Compound, Symmetry, System, Method, Result, lab value
orthorhombic FeCsO₂, P2₁2₁2₁, transition: Néel, "r²SCAN linear response, mean field", mean-field T_N from linear-response exchange constants 1652 K, -
cryolithionite (Al₂Li₃Na₃F₁₂), -, -, PBE0, theoretical direct band gap 10.35 eV; mass per unit volume 2.75 g cm⁻³; energy relative to the most stable decomposition products -19 meV/atom, "density 2.78 g/cm³ (cryolithionite, specific gravity)"
Cs2LiVO4, F-43m, -, PBE, mass per unit volume 4.24 g cm⁻³; atomisation energy per atom 4.82 eV/atom, -
rhombohedral thallium antimony ditelluride, R3̄m, -, r²SCAN, bulk elastic modulus 33 GPa, -
trigonal Bi₂Te, P3̄m1, -, HSE06, theoretical bandgap 0.0 eV, -
orthorhombic ReZrGdB₆, Pmma, -, r²SCAN, formation energy from the elements -0.8 eV/atom, -
T′-La2CuO4, I4/mmm, -, PBE, mass per unit volume 6.58 g cm⁻³; energy relative to the most stable decomposition products -5 meV/atom; atomisation energy per atom 6.11 eV/atom; electronic density of states at the Fermi level N(EF) 0.11 per eV per atom, "La2CuO4 (Cmce): density 7.03 g/cm³ (single crystal, annealed in N2)"
tetragonal CdPd₅Se, P4/mmm, -, r²SCAN, magnetization M 0.0 μ_B/atom, -
orthorhombic AgLuPbS₃, Cmcm, -, rev-vdW-DF2, formation energy from the elements -1.1 eV/atom, -
orthorhombic FeTaGe, Pnma, -, r²SCAN, magnetization M 0.0 μ_B/atom, -
RhPd3PtZn5, R3m, -, r²SCAN, formation energy from the elements -0.6 eV/atom, -
AgCuS, Cmcm, -, r²SCAN+rVV10, magnetization M 0.0 μ_B/atom, -